Computed values

TaMn3Ni12 intermetallic [P4/mmm, tetragonal], iron dopant on a nickel site (site 3 of 5), 8.33% Fe / AM05 / density of states within about 0.4 eV of the Fermi energy 1.010 states/eV per atom / electron spin polarization in an energy window around EF 17.25 % / total spin moment ms of the cell 14.4 μ_B / largest on-site spin moment 3.252 μ_B